Calculated properties

- Hf4GaGeC2 [P-6m2]: PET-MAD-S 1.6 (machine-learned potential) elastic modulus C44 117.0 GPa, ν (Hill average) 0.221, speed of sound (longitudinal, polycrystalline) 4.969 km/s, transverse elastic wave velocity in the polycrystal 2.974 km/s, θD from elastic constants 388.8 K